Simulation summary

BiS3Sb, sheet, +3% in-plane biaxial strain | PBEsol+D3(BJ) | electron band mass: 0.14 m₀
tetragonal FeO3Sb in P4mm, No. 99 | rev-vdW-DF2 | electron band mass: 1.87 m₀